Computed values

isolated Re atom on bare Si(100) with tilted surface dimers in p(2×2) order, including any reaction with the surface by PBEsol (remark: the same calculation in r2SCAN+rVV10 missed its lab check; an atom lies within the surface; it reacts with the surface, and a lower structure may well be missing) => single-atom adsorption strength relative to the gas-phase atom (higher = more strongly bound) 8.96 eV